Computed values

Formula, Symmetry, Theory, Remark, ΔEf [eV per atom], expt.
NbSn3Se8, P-6m2, rev-vdW-DF2, doubtful: it includes the strain energy of another functional's geometry, -0.22, -
zinc-blende magnesium oxide, -, GGA-PBEsol, -, -2.64, "MgO (periclase): formation enthalpy -143.81 kcal/mol (single crystal, 298.15 K, macrocrystal)"
K3NbO8, I-42m, DFT-LDA, doubtful: it includes the strain energy of another functional's geometry, -1.65, -
Li₂Pt₅Zn₅, Cmm2, PET-MAD-S 1.6 (machine-learned potential), -, -0.45, -
AgCrSi2O6, C2/c, PBE+U, -, -2.54, -
LiCu₃In₂, P3̄m1, r²SCAN, doubtful: it includes the strain energy of another functional's geometry, 0.07, -
PbMnCl6, Pmma, MACE-MPA-0 (machine-learned potential), doubtful: it includes the strain energy of another functional's geometry, -0.91, -
Y₄Sc₂InGaN₈, Pm, GGA-PBE, -, -1.24, -